tetragonal Zr$_2$YN$_3$ (I4/mmm), isolated La impurity by r²SCAN → E$_{sol}$(La) -1.11 eV, La solution enthalpy at saturation 0.55 eV, relaxation volume of the La solute 11.4 Å^3